Simulation summary

| Crystal | Space group | System | Theory | Theoretical E_gap [eV] |
|---|---|---|---|---|
| SiAs2O7 | P63/m, No. 176 | lattice parameters set to SiP2O7 values | DFT-HSE06 | 6.0 |
| Na3TeF | Pm-3m, No. 221 | - | revTPSS | 2.5 |